At the HSE06 at r2SCAN's lattice level, the $\mathrm{Ga_{In}}$–$\mathrm{N_{O}}$ center in bixbyite indium oxide (No. 206) (charge +2, C1 symmetry) shows a length of the defect's N-O bond of 1.349 Å.